First-principles data

Q: What does r2SCAN meta-GGA give for the monoclinic NiRhY3(110) surface (P2_1/m) (slab thickness = 13.7 Å)?
A: The mean NN distance is 2.699 Å, the slab thickness between the outermost nuclei is 13.19 Å and the shortest interatomic distance d_min is 2.273 Å.

Task: estimate the r2SCAN meta-GGA result for the monoclinic Cu3Ge2Sr(100) surface (C2/m) (slab thickness = 14.2 Å).
Answer: mean NN distance 2.536 Å, slab thickness between the outermost nuclei 12.64 Å and shortest interatomic distance d_min 2.329 Å

Task: estimate the r2SCAN meta-GGA result for the tetragonal NbSn2(001) surface (I4/mmm) (slab thickness = 13.9 Å).
Answer: mean NN distance 2.938 Å, slab thickness between the outermost nuclei 12.08 Å and shortest interatomic distance d_min 2.904 Å

Task: estimate the DFT (PBEsol) result for a (10-10) surface slab of AlAu5 (~13 Å thick ({11-20} of the parent hexagonal lattice), outermost Au replaced by Cu).
Answer: mean NN distance 2.628 Å, vertical height h between the lowest and highest atoms 10.72 Å and substituent–host NN distance in the slab 2.510 Å

Q: What does r2SCAN meta-GGA give for the tetragonal Ga2NiRh3(110) surface (P4/mmm) (slab thickness = 4.2 Å)?
A: The mean NN distance is 2.516 Å, the slab thickness between the outermost nuclei is 2.349 Å and the shortest interatomic distance d_min is 2.465 Å.

Task: estimate the r2SCAN meta-GGA result for the (010) surface of HfW3C4 (C2/m) (4.7 Å film).
Answer: mean NN distance 2.087 Å, slab thickness between the outermost nuclei 3.164 Å and shortest interatomic distance d_min 2.035 Å

Task: estimate the r2SCAN meta-GGA result for the tetragonal Cr4NiV5(101) surface (P4/mmm) (slab thickness = 11.3 Å).
Answer: mean NN distance 2.384 Å, slab thickness between the outermost nuclei 10.41 Å and shortest interatomic distance d_min 2.217 Å

Task: estimate the DFT (PBEsol) result for the tetragonal CoFe2Pt(100) surface (I-4m2) (slab thickness = 7.2 Å).
Answer: mean NN distance 2.460 Å, slab thickness between the outermost nuclei 5.482 Å and shortest interatomic distance d_min 2.405 Å

Task: estimate the r2SCAN meta-GGA result for the tetragonal AgAl2CuSe4(100) surface (I-42m) (slab thickness = 14.0 Å).
Answer: mean NN distance 2.389 Å, slab thickness between the outermost nuclei 14.43 Å and shortest interatomic distance d_min 2.209 Å

Task: estimate the rVV10 result for a sheet of TaSn2S4Se2 (Cm) (2 layers).
Answer: mean NN distance 2.550 Å, vertical height h between the lowest and highest atoms 9.274 Å and average spacing between adjacent layers 5.966 Å

Q: What does r2SCAN meta-GGA give for the B2 RuV(110) surface (Pm-3m) (slab thickness = 4.2 Å)?
A: The mean NN distance is 2.471 Å, the slab thickness between the outermost nuclei is 2.130 Å and the shortest interatomic distance d_min is 2.471 Å.

Task: estimate the DFT (PBEsol) result for the tetragonal Ge2Mg3(100) surface (P4_32_12) (slab thickness = 5.3 Å).
Answer: mean NN distance 2.679 Å, slab thickness between the outermost nuclei 4.333 Å and shortest interatomic distance d_min 2.537 Å

Task: estimate the r2SCAN meta-GGA result for the tetragonal Ga2TiZr2(100) surface (P4/mbm) (slab thickness = 10.5 Å).
Answer: mean NN distance 2.677 Å, slab thickness between the outermost nuclei 9.156 Å and shortest interatomic distance d_min 2.518 Å

Q: What does r2SCAN meta-GGA give for the monoclinic Al5Co4Si(010) surface (C2/m) (slab thickness = 7.9 Å)?
A: The mean NN distance is 2.347 Å, the slab thickness between the outermost nuclei is 6.069 Å and the shortest interatomic distance d_min is 2.240 Å.

Task: estimate the HSE06 hybrid DFT result for the tetragonal Pb4Se3Te(110) surface (P4/mmm) (slab thickness = 6.2 Å).
Answer: mean NN distance 2.833 Å, slab thickness between the outermost nuclei 3.529 Å and shortest interatomic distance d_min 2.767 Å

Task: estimate the DFT (PBEsol) result for a (100) film of HfPd2Cu (about 8 Å thick ({110} on the underlying tetragonal axes), with Ni for the outermost Cu).
Answer: mean NN distance 2.670 Å, vertical height h between the lowest and highest atoms 5.855 Å and substituent–host NN distance in the slab 2.605 Å

Task: estimate the r2SCAN meta-GGA result for the (100) surface of FeRhCo2 (I-4m2) (5.4 Å film).
Answer: mean NN distance 2.505 Å, slab thickness between the outermost nuclei 3.686 Å and shortest interatomic distance d_min 2.461 Å

Q: What does r2SCAN meta-GGA give for the trigonal Co2Ga2Ge(10-10) surface (P-3m1) (slab thickness = 3.4 Å)?
A: The mean NN distance is 2.337 Å, the slab thickness between the outermost nuclei is 2.402 Å and the shortest interatomic distance d_min is 2.310 Å.

Task: estimate the DFT (PBEsol) result for the CCaO3-IIIb(010) surface (slab thickness = 12.1 Å).
Answer: mean NN distance 1.485 Å, slab thickness between the outermost nuclei 11.19 Å and shortest interatomic distance d_min 1.255 Å

Task: estimate the r2SCAN meta-GGA result for the orthorhombic B2Co2Nb(010) surface (Cmc2_1) (slab thickness = 9.5 Å).
Answer: mean NN distance 2.020 Å, slab thickness between the outermost nuclei 7.904 Å and shortest interatomic distance d_min 1.768 Å

Task: estimate the HSE06 hybrid DFT result for the (10-11) surface of CaSnO3 (R-3) (9.1 Å film).
Answer: mean NN distance 2.053 Å, slab thickness between the outermost nuclei 8.546 Å and shortest interatomic distance d_min 1.924 Å

Task: estimate the DFT (PBEsol) result for the triclinic I2PdSe(010) surface (P-1) (slab thickness = 12.7 Å).
Answer: mean NN distance 2.549 Å, slab thickness between the outermost nuclei 11.96 Å and shortest interatomic distance d_min 2.403 Å

Q: What does DFT (PBEsol) give for the (11-20) surface of TiMnSb (P63/mmc) (9.0 Å film) (remark: doubtful)?
A: The mean NN distance is 2.627 Å, the slab thickness between the outermost nuclei is 7.269 Å and the shortest interatomic distance d_min is 2.538 Å.

Q: What does r2SCAN meta-GGA give for the orthorhombic Ge2PbSr2(100) surface (Cmmm) (slab thickness = 4.0 Å)?
A: The mean NN distance is 2.935 Å, the slab thickness between the outermost nuclei is 2.751 Å and the shortest interatomic distance d_min is 2.454 Å.

Q: What does r2SCAN meta-GGA give for the trigonal BaP2Pd2Sr(11-20) surface (P-3m1) (slab thickness = 8.3 Å)?
A: The mean NN distance is 2.621 Å, the slab thickness between the outermost nuclei is 6.586 Å and the shortest interatomic distance d_min is 2.326 Å.

Q: What does r2SCAN meta-GGA give for the (11-20) surface of TaNb2C2 (R-3m) (9.4 Å film)?
A: The mean NN distance is 2.113 Å, the slab thickness between the outermost nuclei is 7.781 Å and the shortest interatomic distance d_min is 2.027 Å.

Q: What does r2SCAN meta-GGA give for the rhombohedral AuPd3Sb8(0001) surface (R-3) (slab thickness = 7.5 Å)?
A: The mean NN distance is 2.735 Å, the slab thickness between the outermost nuclei is 6.794 Å and the shortest interatomic distance d_min is 2.646 Å.

Task: estimate the DFT (PBEsol) result for a (110) surface slab of La3PdZn (slab thickness of about 10 Å, indexed in the ordered cell, La atoms nearest the surface replaced with Y).
Answer: mean NN distance 2.818 Å, vertical height h between the lowest and highest atoms 8.675 Å and substituent–host NN distance in the slab 2.820 Å

Q: What does DFT (PBEsol) give for a (100) surface slab of FeMoNiPt (about 7 Å thick, with manganese in place of the outermost iron)?
A: The mean NN distance is 2.516 Å, the vertical height h between the lowest and highest atoms is 5.776 Å and the substituent–host NN distance in the slab is 2.645 Å.

Q: What does r2SCAN meta-GGA give for the (11-20) surface of Rh2Zn4GeSi (P-6m2) (10.2 Å film)?
A: The mean NN distance is 2.445 Å, the slab thickness between the outermost nuclei is 8.530 Å and the shortest interatomic distance d_min is 2.239 Å.

Task: estimate the r2SCAN meta-GGA result for the tetragonal AgAuPdY(100) surface (I-4m2) (slab thickness = 4.2 Å).
Answer: mean NN distance 2.813 Å, slab thickness between the outermost nuclei 2.629 Å and shortest interatomic distance d_min 2.788 Å

Q: What does r2SCAN meta-GGA give for the (001) surface of PdAu3In (Cmcm) (7.9 Å film)?
A: The mean NN distance is 2.810 Å, the slab thickness between the outermost nuclei is 6.164 Å and the shortest interatomic distance d_min is 2.674 Å.